Formula	Symmetry	System	Theory	Theoretical VBM–CBM gap [eV]
In2AlP2As	Imm2	(100)-oriented surface, 6.2 Å slab	DFT-PBE	0.70
Y4InCu3	Im-3m	-	DFT-r2SCAN	0.00
Cd2MgSe3	I-4m2	(100)-oriented surface, 6.4 Å slab	HSE06@PBE	2.60
Li3Cl2I	I4/mmm	(110) surface, 8.2 Å film	GLLB-SC	8.85